Crystal & Symmetry & Method & Remark & Result \\
\hline
hexagonal SrAgAl & P-62m, no. 189 & PBEsol & without LO-TO splitting & top zone-centre optical mode 258 1/cm \\
monoclinic Sn5GeC4 & Cm, no. 8 & r2SCAN & - & atomic volume 17.9 Å3/atom \\
KNaLiAu3P2 & R3m & HSE06 & - & theoretical energy gap 0.66 eV \\
rhombohedral Ta3Nb4Co6 & R-3m, no. 166 & MACE-MPA-0 (machine-learned potential) & - & compression modulus 236 GPa \\